Formula, Symmetry, Theory, Remark, Energy of mixing from InN and InAs in the Fm-3m structure [meV/atom]
cubic In4AsN3, "Pm-3m, #221", PBE, doubtful: it includes the strain energy of another functional's geometry, 377.0
In4As3N, Pm-3m, PBE, doubtful: it includes the strain energy of another functional's geometry, 255.9